Computed values

Task: estimate the GGA-PBEsol result for a perovskite SrZrO3 supercell of 8 formula units with 1 Zr replaced by Sc and another 1 by Ta (lowest-energy configuration found, zero stress, space group P-1, pseudocubic axes with a ≤ b ≤ c) (remark: the same calculation in PBEsol on the r2SCAN+rVV10 structure missed its lab check).
Answer: a-axis high-frequency permittivity ε∞ 4.66, clamped-ion permittivity along the b axis 4.70 and cc component of the high-frequency dielectric tensor ε∞ 4.71

Task: estimate the GGA-PBEsol result for perovskite-phase SrTiO3 with Na occupying 1 of the Sr sites and Ta occupying 1 of the Ti sites in 8 formula units (single SQS realization, lattice and atoms fully relaxed at zero pressure, Cm, axes apc ≤ bpc ≤ cpc) (remark: the same calculation in PBEsol on the r2SCAN+rVV10 structure missed its lab check).
Answer: a-axis high-frequency permittivity ε∞ 5.94, clamped-ion permittivity along the b axis 5.92 and cc component of the high-frequency dielectric tensor ε∞ 5.92